| crystal | symmetry | case | functional | remark | result |
|---|---|---|---|---|---|
| clean Si(111)-2×2 with adatoms | - | band of the antisymmetric Si-H stretch of SiH3 bonded to Si (4 modes per cell) at the reacting site after the step Si2H6(g) → SiH3* + SiH3* (at an adatom and the nearest rest atom (bare Si and bare Si)), 1.5 nm² supercell | GGA-PBEsol | the product may have lower forms | intensity-weighted mean harmonic frequency 2142 cm^-1 |
| aqueous conversion of [Hg(C3H3O4)(OH)(H2O)2] (distorted seesaw, singlet, ligand bound by 1 carboxyl O, protonated at carboxyl O) to [Hg(C3H3O4)(OH)] (linear, singlet, ligand bound by 1 carboxyl O, protonated at carboxyl O) | - | balanced by liquid water; ligand, in any protonation state: malonate | LC-ωPBE-D3(BJ)/SMD//B3LYP-D4 with no outer waters | not checked against measurements | ΔG°(25 °C) -21.2 kJ/mol |
| 4H-SiC | P63mc | interstitial O next to interstitial O, 4H polytype, charge -2, Cs symmetry | PBEsol at r2SCAN's lattice | - | d(O–C) at the defect 1.429 Å; average O–Si distance over 2 Si neighbors of the defect O atom closest to Si 1.786 Å |
| vacant O site near the boundary between non-crystalline SiO2 and non-crystalline InGaZnO4 | - | 2.2 Å from interface 1 in a-InGaZnO4, coordinated by 1 Ga, 1 In and 1 Zn | HSE | one site in one model | net spin magnetic moment in charge state 0 0.00 Bohr magnetons; shortest distance between neighbouring atoms across the vacancy, Ga-Zn, charge state 0 2.45 Å |
| Si–Si scission by F⁻(aq) at SiHF-Si in a Si(100) cluster model (edge site, H-terminated Si10 cage) | - | 3 additional explicit water molecules, 1 M etchant, associative mechanism | ωB97M-V/SMD//B3LYP-D4 | this method missed its lab check; the change with temperature is unreliable; B3LYP-D4 and ωB97M-V disagree, so the saddle may be misplaced | Gibbs free energy barrier at 80 °C (largest rise from the reactants or any preceding minimum) 58.7 kJ/mol; log10 k (Eyring, per bond, k in s⁻¹, 80 °C, 1 M etchant) 4.2 |
| the gas-phase dissociation AlH2(NiPr2)⁺ → AlH2 + NiPr2⁺ (rearranged) | - | - | ωB97M-V//ωB97X-D3(BJ) | not checked against measurements | dissociation energy D_0 1.56 eV |
| bare copper(111) | - | reaction Hf(NEtMe)4 → C12H31HfN4* + H* (by C-H scission; Hf(NEtMe)4 = tetrakis(ethylmethylamido)hafnium) at a full inhibitor layer of acetic acid (bound by AcOH → C2H3O2* + ½ H2; 6.7 per nm²), lateral cell area 1.48 nm², under 10 Pa of gas | transition-state theory on rev-vdW-DF2//r2SCAN+rVV10 | not checked against measurements; the inhibitors move aside, over an unknown barrier; with estimated vibrations | Arrhenius activation energy for reaction from the adsorbed state (250 °C) 2.51 eV; common logarithm of the forward reaction rate coefficient (per second, from the adsorbed state) at 250 °C -11.8; base-10 logarithm of the reactive sticking coefficient, 250 °C -28.5 |
| bare TiN(100) slab | - | reaction imidazole → C3H3N2* + H* (by C-H scission, on the surface's metal atoms), 1.16 nm² surface unit cell | rev-vdW-DF2//r2SCAN+rVV10 | not checked against measurements; its electronic state is in doubt | reaction energy from the separated reactants to the adsorbed products -0.61 eV |